Calculated properties

GaN(0001) with NH2 and NH3 coadsorbed in a 3:1 ratio and occupying all top-layer Ga sites, band of the rock of NH2 bonded to Ga (mixed with the rock of NH3 bonded to Ga; wag of NH2 bonded to Ga; the highest in wavenumber of 3 such; one mode per cell), A_cell = 1.0 nm²
functional: rev-vdW-DF2
remark: the slab has an unscreened polarization field
harmonic wavenumber: 908 cm-1

cubic cadmium telluride, H_i defect, charge -1, C2v symmetry, local vibrational mode: the 3rd highest of 3, a bend or wag of H across its bonds to Cd and Cd
functional: RPBE at r2SCAN's lattice
harmonic wavenumber (64-site cell, one k-point): 523 cm-1

bare (0001)-oriented β-Si3N4 surface, band of the N-C stretch of CH3 bonded to N (mixed with the rock of CH3 bonded to C; the higher in wavenumber of 2 such; one mode per cell) at the reacting site after the step Hf(NEtMe)4 → Hf(NEtMe)3* + NEtMe*, A_cell = 1.5 nm²
functional: PBEsol
remark: such values missed their lab check in r2SCAN+rVV10; the product may have lower forms
harmonic wavenumber: 1016 cm-1

α-cristobalite SiO2(101) with 4.9 NH2 per nm², band of the symmetric N-H stretch of NH2 bonded to Si (4 modes per cell) at the reacting site after the step N-H* + HfCl4 → N-HfCl3* + HCl, 1.6 nm² cell
functional: r2SCAN+rVV10
remark: such values missed their lab check in r2SCAN+rVV10; one of several forms of this termination; the product may have lower forms
harmonic wavenumber (intensity-weighted mean): 3468 cm-1
anharmonic wavenumber (Morse estimate): 3305 cm-1
harmonic wavenumber with D in place of H: 2513 cm-1

(001) face of silicon (2×1 structure, rest of the surface covered with H), band of the skeletal bend at B bonded to two Cl and Si (mixed with the skeletal bend at Si bonded to B and three Si; motion of the slab's own bonds; one mode per cell) at the reacting site after the step BCl3(g) → BCl2* + Cl* (at the two atoms of one dimer (bare Si and bare Si)), A_cell = 2.4 nm²
functional: rev-vdW-DF2
remark: the product may have lower forms
harmonic wavenumber: 409 cm-1

2H-tungsten disulfide, H_i defect, 2H polytype, at the measured lattice, charge +1, D3h symmetry, local vibrational mode: the highest of 3, 2-fold degenerate
functional: PBEsol
harmonic wavenumber: 1584 cm-1

AlN(10-10) surface with each top-layer Al capped by one NH2 and each top-layer N by one H, band of the antisymmetric Al-N stretch of NH bonded to three Al (mixed with the skeletal bend at NH bonded to three Al; one mode per cell) at the reacting site after the step N-H* + HfCl4 → N-HfCl3* + HCl, A_cell = 0.9 nm²
functional: rev-vdW-DF2
remark: the product may have lower forms; less sure, as it couples to atoms that were held
harmonic wavenumber: 685 cm-1

hydroxylated (-111) surface of monoclinic HfO2 with 2.3 terminal OH/nm² and 2.3 bridging OH/nm², band of the rock of CH3 bonded to Si (mixed with the bend of OH bonded to two Hf; antisymmetric Si-C stretch of CH3 bonded to Si; the 2nd highest in wavenumber of 3 such; 2 modes per cell) at the reacting site after the step O-H* + SiMe3Cl → O-SiMe3* + HCl, A_cell = 1.3 nm²
functional: rev-vdW-DF2
remark: such values missed their lab check in r2SCAN+rVV10; the product may have lower forms
harmonic wavenumber (intensity-weighted mean): 762 cm-1